Computed values

(1 1 0) zinc-blende ZnTe surface, 8.6 Å film; DFT-r2SCAN; E$_{vac}$ − E$_{CBM}$ 3.13 eV; vs expt.: ZnTe (F-43m): electron affinity = 3.5 eV (300 K)
Sn$_{2}$CdO$_{2}$Br$_{2}$ (C2/m, #12), two-dimensional structure, 3 layers; r2SCAN-L; E$_{vac}$ − E$_{CBM}$ 3.53 eV